{"formula": "a-InGaZnO4 at a low density of 5.24 g/cm³", "case": "Zn atom (bonded to 4 O; 2.71 Å from the defect) at an O vacancy holding one H (charge +1; as H on metal; the missing O was bonded to 1 In, 1 Ga and 1 Zn; nearest metals Zn at 1.9 Å, In at 2.2 Å, Zn at 2.7 Å, Ga at 2.9 Å and In at 3.2 Å)", "xc": "HSE06 on r2SCAN geometries", "remark": "such values missed their lab check; a learned potential made the glass", "quadrupole coupling C_Q of ⁶⁷Zn [MHz]": 21.3}